DFT results

PBEsol (partly with r2SCAN force constants) + T-matrix and Boltzmann transport gives the point defect Ta_i in Si (defect charge +2, spin moment 3 μ_B, concentration 1·10²⁰ cm⁻³, RTA solution at T = 300 K, neglecting scattering by free electrons and holes) (remark: the same calculation in r2SCAN missed its lab check on dopants that give free carriers; leaves out scattering by the defect's spin or reorientation) a phonon frequency (below which 50% of the heat is carried) of 1.1 THz and a phonon mean free path (below which 50% of the heat is carried) of 840 nm.
r2SCAN + T-matrix and Boltzmann transport predicts that the point defect Ir_Ge in Ge (q = -1, defect density 1×10²⁰ cm⁻³, RTA at 300 K, without phonon-carrier scattering) (remark: this method missed its lab check on dopants that give free carriers; rough, as its electronic state depends on the k-points) has a phonon frequency (below which 50% of the heat is carried) of 2.4 THz and a phonon mean free path (below which 50% of the heat is carried) of 56 nm.
HSE06 (partly with r2SCAN force constants) + T-matrix and Boltzmann transport predicts that the point defect Au_Ge in zinc-blende Ge0.5Si0.5 (ordered model, q = +1, n_def = 1×10²⁰ cm⁻³, T = 300 K, BTE-RTA without phonon-carrier scattering) (remark: the same calculation in r2SCAN missed its lab check on dopants that give free carriers; rough, as its electronic state depends on the k-points; the real, disordered material conducts heat much less well; rough, as an atom is too loosely held to be harmonic; the force constants are rough) has a phonon frequency (below which 50% of the heat is carried) of 3.5 THz and a phonon mean free path (below which 50% of the heat is carried) of 26 nm.
HSE06 (partly with r2SCAN force constants) + T-matrix and Boltzmann transport predicts that the point defect Se_O in bixbyite In2O3 (Ia-3) (BTE-RTA, T = 300 K, n_def = 1 × 10^20 cm^-3, charge q = +4, Se relaxed into a vacancy–Se_i-like complex, phonon–electron scattering omitted) (remark: the same calculation in r2SCAN missed its lab check on dopants that give free carriers; the defect's scattering is probably a little low) has a phonon frequency (below which 50% of the heat is carried) of 1.2 THz and a phonon mean free path (below which 50% of the heat is carried) of 120 nm.